Within r²SCAN+rVV10, V2MoO8 (space group Cm) is found to have a polar well depth ΔE per atom (upper bound) of 41.8 meV per atom and an energy difference ΔE (non-polar reference minus polar structure) of 41.8 meV per atom.

silicon monoselenide (SiSe) (space group Cmc2₁, orthorhombic) was studied in r²SCAN+rVV10, where its polar well depth ΔE per atom (upper bound) equals 1.4 meV per atom and its energy difference ΔE (non-polar reference minus polar structure) equals 1.4 meV per atom.

LiNbO3-type PbZnO₃ was studied in r2SCAN, where its polar well depth ΔE per atom (upper bound) equals 42.8 meV per atom and its energy difference ΔE (non-polar reference minus polar structure) equals 42.8 meV per atom.

Ca₂ZnSb₂ (space group Cmc2₁, orthorhombic) was studied in r²SCAN+rVV10, where its polar well depth ΔE per atom (upper bound) equals 42.7 meV per atom and its energy difference ΔE (non-polar reference minus polar structure) equals 42.7 meV per atom.